First-principles data

At the LAK on r2SCAN geometries level, an O atom (bonded to 2 In, 1 Ga and 1 Zn; 2.87 Å from the defect) at an O vacancy holding one H (charge +1; as H on metal; the missing O was bonded to 2 In and 2 Zn; nearest metals In at 1.9 Å, In at 2.4 Å, Zn at 2.8 Å, Zn at 2.8 Å and Zn at 3.0 Å) in amorphous InGaZnO4 (cooled at 270 K/ps) (remark: such values missed their lab check; a learned potential made the glass) shows an oxygen-17 quadrupolar coupling C_Q of -3.14 MHz.
According to DFT (LDA), Al-doped rutile TiO₂ with 1 Al replacing Ti and 1 interstitial H per 8 formula units (most energetically favorable configuration examined, (101) film epitaxially constrained to the SnO₂ lattice, symmetry P1, ideal rutile parent-cell axes) (remark: not checked against measurements; for one orientation of the dopants; undoped rutile TiO2 comes out much too soft; includes local shifts around the defects) has a mean Ti polar displacement along the a axis of 0.008 Å, an average polar displacement of Ti along b of 0.110 Å and an average Ti polar off-centering along c of 0.060 Å.
According to a collision-limit estimate on PBE0-D3(BJ), the gas-phase reaction W(O)Me4 → W(O)Me3 + Me (remark: not checked against measurements) has a common logarithm of an upper bound on the high-pressure-limit rate constant in s⁻¹ at 200 °C of -0.6, a common logarithm of an upper bound on the high-pressure-limit rate constant in s⁻¹ at 300 °C of 2.9 and a common logarithm of an upper bound on the high-pressure-limit rate constant in s⁻¹ at 400 °C of 5.3.
According to ωB97M-V//ωB97X-D3(BJ), the gas-phase dissociation BHMe⁺ → BH⁺ + CH3 (remark: not checked against measurements) has a ΔE_diss(0 K) of 6.46 eV.
At the r2SCAN+rVV10 level, wurtzite ZnO alloyed with Li and Sc at 16.7% and 16.7% of the cation sites, respectively (zero stress, one Zn₃₂Li₈Sc₈O₄₈ special quasirandom structure (SQS)) (remark: this method missed its lab check) shows an ordinary component of the high-frequency dielectric tensor, E ⊥ c of 3.93 and an ion-clamped dielectric constant parallel to c of 3.99.
According to DFT-PBEsol, the N adatom on the (0001) surface of ruthenium (P6₃/mmc, no. 194) (N adsorbed in an hcp hollow at the close-packed B-type step ({111}-like microfacet) and coordinated to 2 terrace and 1 step-bottom Ru, one adsorbate per 8.1 Å of step, unreconstructed stepped (011̄9) surface, alternating A- and B-type steps, average terrace width 10.5 Å) (remark: converged only to about 0.04 eV) has a change in work function (Φ − Φ_clean) of 0.01 eV.
At the PW6B95-D3(BJ)//ωB97X-D3(BJ) level, the bimolecular gas-phase exchange VOCl₃ + Si₂H₆ → VH(O)Cl₂ + SiH₃SiH₂Cl (remark: not checked against measurements) shows an enthalpy change of the reaction at 298 K of 48.6 kJ mol⁻¹.
According to r2SCAN+rVV10, the etch step (*Si)2(*SiH)SiF + HF(g) + H2O(g) → (*Si)(*SiH)SiF2 + *SiH + H2O(g) (HF breaking the Si-Si back bond, with H2O as the proton's relay; biaxially strained by +2%) on H-terminated Si(100)-(2×1) (one H per dimer atom) (1.23 nm² supercell) (remark: the saddle covers only part of the step) has a change in outward dipole moment per cell from the initial surface to the transition state of 0.24 e Å, a transition-state Hirshfeld charge of the reacting fluorine atom of -0.16 e and a transition-state Hirshfeld charge of the reacting oxygen atom of -0.08 e.
At the optB88-vdW//r2SCAN+rVV10 level, the reaction [C4H10O3P]* + MoOCl4 → Cl* + [C4H10O3P]MoOCl3* at a full inhibitor layer of butylphosphonic acid (bound by BuPO3H2 → PC4H10O3* + ½ H2; 5.4 per nm²), less one molecule per cell, on clean W(110) surface (1.48 nm² surface unit cell) (remark: not checked against measurements; the reference layer relaxed to a lower form) shows a ΔEr for forming the adsorbed products from the non-interacting reactants of -2.04 eV.
According to r2SCAN+rVV10 on rescaled r2SCAN geometries, Cl migration by the interstitial mechanism in NiSi (Pnma) (at rest Cl takes a site of Si and pushes that atom out) (remark: not checked against measurements; the small cell strains the interstitial, raising its energy; the small cell strains the saddle, raising its energy; an unconverged hop may be higher; a lower path may have been missed; reaching this path from the most stable site may cost more) has an Em in the (001) plane (w/o ZPE) of 1.66 eV and a diffusion barrier in the (001) plane with r2SCAN zero-point correction of 1.67 eV.
At the transition-state theory with Eckart tunneling on ωB97M-V//ωB97X-D3(BJ) level, the gas-phase conversion of Al(CH₃)₂Cl to Al(SiH₃)(CH₃)₂ via silylation by SiH₄ with release of HCl (remark: not checked against measurements) shows a decadic logarithm of the reaction rate constant in cm³ per molecule per second at 100 °C in the high-pressure limit of -37.8, a decadic logarithm of the reaction rate constant in cm³ per molecule per second at 200 °C in the high-pressure limit of -32.4, a decadic logarithm of the reaction rate constant in cm³ per molecule per second at 300 °C in the high-pressure limit of -28.9 and a decadic logarithm of the reaction rate constant in cm³ per molecule per second at 400 °C in the high-pressure limit of -26.4.
At the rev-vdW-DF2 on r2SCAN+rVV10 geometries level, Mn adatom on a free-standing 1H-MoTe₂ monolayer with a V_Te2 column vacancy (top and bottom Te of the same column missing) (remark: not checked against measurements; assumes that the spin changes freely; leaving the opening costs more) shows a ΔE‡ for passage through the sheet from the most stable site of 0.86 eV.
According to HSE06 on r2SCAN geometries, a Ga atom (bonded to 5 O at 1.89 to 2.02 Å) in amorphous In-Ga oxide (In:Ga = 1:2) (defect-free, quenched sample 1) (remark: such values missed their lab check; a learned potential made the glass) has a C_Q(⁷¹Ga) of 17.4 MHz.
According to DFT-PBEsol, Si-for-Al substitution in the W(110)/a-Al₂O₃/W(110) stack (excess O: 6.2 nm⁻²) (4-fold O-coordinated site in a-Al₂O₃, 3.1 Å from the electrode's outermost plane at interface 1, 8.8×10¹³ cm⁻²) (remark: one site in one model; only its sign was checked against measurements) has an electron barrier shift (positive for an increase in effective work function) of -0.18 eV.
At the transition-state theory on ωB97M(2)//ωB97M-V level, the gas-phase reaction Ta(NtBu)(NEt2)3 + SiH4 → Ta(NtBu)H(NEt2)2 + SiH3(NEt2) (remark: not checked against measurements; the saddle lies below the separated products) shows a log10(k_obs/s⁻¹) under pseudo-first-order conditions, 100 Pa co-reactant, 200 °C of -5.4, a log10(k_obs/s⁻¹) under pseudo-first-order conditions, 100 Pa co-reactant, 300 °C of -4.2 and a log10(k_obs/s⁻¹) under pseudo-first-order conditions, 100 Pa co-reactant, 400 °C of -3.4.
At the r2SCAN + Boltzmann transport with a constant mean free path level, ScCd7 (Cmcm) (r2SCAN structure, axes a < c < b) (remark: not checked against measurements) shows a [ρ(B) − ρ(0)]/ρ(0) (orbital, B ⊥ J, mean of three axes, Bλ = 100 T nm) of 4.3 %, a [ρ(B) − ρ(0)]/ρ(0) (orbital, B ⊥ J, mean of three axes, Bλ = 1000 T nm) of 84 %, a three-axis-averaged longitudinal orbital magnetoresistance at Bλ = 100 T·nm of 2.3 % and a three-axis-averaged longitudinal orbital magnetoresistance at Bλ = 1000 T·nm of 35 %.